Computed values

When Al on Hf's site next to W on Hf's site in monoclinic HfO2 (space group P21/c) (charge 0, spin 1/2, about C1 symmetry, nucleus: O with 1 W at 2.16 Å, 2 Hf at 2.16 to 2.37 Å, 1 Al at 2.18 Å and 1 O at 2.47 Å, 2.16 Å from the atom with the most spin) is calculated with DD-PBE0 on HSE06 geometries, the isotropic part of the ¹⁷O hyperfine tensor is 0.41 MHz, the ¹⁷O anisotropic hfi parameter (A∥ − a)/2 is -3.96 MHz, the quadrupolar coupling constant χ of oxygen-17 is 2.21 MHz and the spin density integrated over the atom's Voronoi cell is 0.023 electrons.